r2SCAN shifted to the HSE06 gap predicts that UPtBaO6 [P-31c, No. 163] has an index of refraction at 589 nm for light polarized perpendicular to the c-axis of 2.22 and a refractive index along the c axis at 589 nm of 2.01.

r2SCAN+U shifted to the HSE06 gap gives CoMgGeO4 [Imma, No. 74] a RI at 589 nm (along a) of 1.91, a nb(589 nm) of 1.88 and a refractive index along the c axis at 589 nm of 1.88.

r2SCAN+rVV10 shifted to the HSE06 gap predicts that C17H10F5FeNO [P2_1, No. 4] has a refractive index at 589 nm nearly parallel to a* of 1.78, a principal refractive index at 589 nm (axis inclined 6° to c) of 1.86 and a nb(589 nm) of 2.04.

r2SCAN shifted to the HSE06 gap predicts that Li3Ba2TaN4 [C2/c] has a refractive index for 589 nm light polarised at an angle of 15° to the a-axis of 2.40, a principal refractive index at 589 nm (axis inclined 44° to c) of 2.40 and a nb(589 nm) of 2.45.

r2SCAN shifted to the HSE06 gap gives RbSr2IrO5 [Immm] a RI at 589 nm (along a) of 0.45, a nb(589 nm) of 2.62 and a refractive index along the c axis at 589 nm of 2.27.

r2SCAN+rVV10 shifted to the HSE06 gap predicts that C16H26Cl2N2O16 [P-1] has a refractive index at 589 nm nearly parallel to a* of 1.55, a principal refractive index at 589 nm (axis inclined 28° to c) of 1.71 and a refractive index at 589 nm in a direction 35° from the b axis of 1.87.

r2SCAN+rVV10 shifted to the HSE06 gap predicts that Pu3CeRb4S8 [R-3m, No. 166] has an index of refraction at 589 nm for light polarized perpendicular to the c-axis of 2.35 and a refractive index along the c axis at 589 nm of 2.04.

r2SCAN shifted to the HSE06 gap predicts that BaPdI4O12 [P1, No. 1] has a refractive index for 589 nm light polarised at an angle of 12° to the a-axis of 1.92, a refractive index at 589 nm in a direction 31° from the b axis of 2.01 and a principal refractive index at 589 nm (axis inclined 19° to c) of 2.11.

r2SCAN+U shifted to the HSE06 gap predicts that Cr3Mn13O32 [C2/m, No. 12] has a nb(589 nm) of 2.57, a refractive index along the c axis at 589 nm of 2.57 and a refractive index at 589 nm normal to the bc plane of 2.79.

r2SCAN+U shifted to the HSE06 gap gives Fe3MnCa4Si10O30 [P1, No. 1] a refractive index at 589 nm in a direction 44° from the b axis of 1.73, a refractive index for 589 nm light polarised at an angle of 40° to the a-axis of 1.80 and a principal refractive index at 589 nm (axis inclined 49° to c) of 1.81.

r2SCAN+U shifted to the HSE06 gap predicts that Ba4YFe3O12 [P-1] has a refractive index at 589 nm in a direction 45° from the b axis of 2.44, a refractive index for 589 nm light polarised at an angle of 12° to the a-axis of 2.46 and a principal refractive index at 589 nm (axis inclined 3° to c) of 2.91.

r2SCAN+U shifted to the HSE06 gap gives U3LiO8 [Amm2, No. 38] a RI at 589 nm (along a) of 2.22, a nb(589 nm) of 2.22 and a refractive index along the c axis at 589 nm of 2.23.

Experimentally, ZnFe2(AsO4)2(OH)2 (phase not stated) has a refractive index of 1.94 (at 589 nm, only one index listed). r2SCAN+U shifted to the HSE06 gap predicts that ZnFe2(AsO4)2(OH)2 [P21/c] has a nb(589 nm) of 1.89, a refractive index for 589 nm light polarised at an angle of 5° to the a-axis of 1.92 and a n (λ = 589 nm, E nearly ⊥ ab) of 1.95.

r2SCAN+U shifted to the HSE06 gap predicts that UCmO4 [R-3m, No. 166] has an index of refraction at 589 nm for light polarized perpendicular to the c-axis of 2.33 and a refractive index along the c axis at 589 nm of 2.42.

r2SCAN shifted to the HSE06 gap gives NpSr2KO5 [Immm, No. 71] a RI at 589 nm (along a) of 1.83, a nb(589 nm) of 1.83 and a refractive index along the c axis at 589 nm of 1.91.

r2SCAN+rVV10 shifted to the HSE06 gap gives GaYBa2S5 [Cmc2_1, No. 36] a RI at 589 nm (along a) of 2.41, a nb(589 nm) of 2.34 and a refractive index along the c axis at 589 nm of 2.37.

r2SCAN shifted to the HSE06 gap gives AlMg2BaLiSi3O10F2 [P1, No. 1] a refractive index for 589 nm light polarised at an angle of 25° to the a-axis of 1.60, a refractive index at 589 nm in a direction 55° from the b axis of 1.60 and a n (λ = 589 nm, E nearly ⊥ ab) of 1.61.

r2SCAN shifted to the HSE06 gap predicts that CaGeN2 [I-42d, No. 122] has an index of refraction at 589 nm for light polarized perpendicular to the c-axis of 2.31 and a refractive index along the c axis at 589 nm of 2.23.

r2SCAN shifted to the HSE06 gap predicts that SrBa2PoO6 [R-3, No. 148] has an index of refraction at 589 nm for light polarized perpendicular to the c-axis of 2.00 and a refractive index along the c axis at 589 nm of 1.98.

r2SCAN shifted to the HSE06 gap predicts that Na2Rh2GeSe6 [C2/m] has an index of refraction at 589 nm for light polarized perpendicular to the ab-plane of 3.33, a nb(589 nm) of 4.41 and a RI at 589 nm (along a) of 4.70.

r2SCAN+rVV10 shifted to the HSE06 gap gives Cs4BeBi2 [R-3m] an index of refraction at 589 nm for light polarized perpendicular to the c-axis of 2.86 and a refractive index along the c axis at 589 nm of 3.81.

r2SCAN+rVV10 shifted to the HSE06 gap predicts that SnCaSeS [Pmm2, No. 25] has a RI at 589 nm (along a) of 3.49, a nb(589 nm) of 4.13 and a refractive index along the c axis at 589 nm of 3.34.

r2SCAN+rVV10 shifted to the HSE06 gap gives CuP4Se3Cl [P2_1/c, No. 14] a principal refractive index at 589 nm (axis inclined 7° to c) of 2.67, a nb(589 nm) of 2.67 and a refractive index at 589 nm nearly parallel to a* of 2.98.

r2SCAN+rVV10 shifted to the HSE06 gap gives Tl2BrF3 [C2/m] a refractive index at 589 nm normal to the bc plane of 1.88, a nb(589 nm) of 1.89 and a refractive index along the c axis at 589 nm of 2.19.

r2SCAN+rVV10 shifted to the HSE06 gap predicts that Al(NO3)(SeO4)·7H2O [P-1, No. 2] has a refractive index at 589 nm nearly parallel to a* of 1.49, a principal refractive index at 589 nm (axis inclined 18° to c) of 1.59 and a refractive index at 589 nm in a direction 19° from the b axis of 1.59.

r2SCAN+rVV10 shifted to the HSE06 gap gives C16H15F3N2S [P-1, No. 2] a refractive index at 589 nm in a direction 15° from the b axis of 1.62, a refractive index for 589 nm light polarised at an angle of 34° to the a-axis of 1.85 and a principal refractive index at 589 nm (axis inclined 43° to c) of 1.99.

r2SCAN shifted to the HSE06 gap predicts that ZnCu2SiTe2Se2 [Fmm2, No. 42] has a RI at 589 nm (along a) of 2.91, a nb(589 nm) of 3.33 and a refractive index along the c axis at 589 nm of 3.50.

r2SCAN+U+rVV10 shifted to the HSE06 gap gives MnRbSbI6 [P312, No. 149] an index of refraction at 589 nm for light polarized perpendicular to the c-axis of 2.49 and a refractive index along the c axis at 589 nm of 2.36.

r2SCAN shifted to the HSE06 gap predicts that OsSr3N3 [P6_3/m, No. 176] has an index of refraction at 589 nm for light polarized perpendicular to the c-axis of 2.19 and a refractive index along the c axis at 589 nm of 1.65.

r2SCAN+rVV10 shifted to the HSE06 gap gives Rb3BAsP [Cc, No. 9] a principal refractive index at 589 nm (axis inclined 51° to c) of 2.06, a nb(589 nm) of 2.06 and a refractive index for 589 nm light polarised at an angle of 30° to the a-axis of 3.02.

r2SCAN+U shifted to the HSE06 gap gives NaLiMnCO7P [P2_1, No. 4] a refractive index for 589 nm light polarised at an angle of 19° to the a-axis of 1.61, a nb(589 nm) of 1.76 and a principal refractive index at 589 nm (axis inclined 19° to c) of 1.83.

r2SCAN+rVV10 shifted to the HSE06 gap predicts that C4H12AuN [P4/nmm, No. 129] has an index of refraction at 589 nm for light polarized perpendicular to the c-axis of 2.05 and a refractive index along the c axis at 589 nm of 2.03.